Simulation summary

- TlGdSe$_{2}$ (R-3m): r²SCAN bulk modulus K 42 GPa
- KLiSnTe$_{2}$ (Pnma): r2SCAN+rVV10 calculated minimum direct energy gap 0.40 eV
- Mn$_{3}$Rh$_{4}$Bi (R-3m), transition: Curie: PBE linear response θ$_{CW}$ (linear response) 182 K
- Na$_{6}$O$_{2}$Se (Fm-3m): HSE06 calculated minimum direct energy gap 1.84 eV